First-principles data

According to r²SCAN+rVV10, an N atom (bonded to 2 C and Ti, and to Si of the surface) of intact adsorbed Ti(NMe2)4 on Si(100)-(2×1) with two F atoms per dimer, one at each end (θ = 0.85 nm⁻²) (remark: partly dissociated, with a bond stretched by over 18%; at best metastable, as a reacted form is lower) has a smallest bonded N–C distance of 1.47 angstrom, a d_max(N–C) of 1.49 angstrom, an internuclear distance of the nitrogen-titanium bond of 2.29 angstrom, a N(adsorbate)-Si(surface) bond distance of 1.86 angstrom and a height relative to the topmost heavy atom of the surface before adsorption of 0.2 angstrom.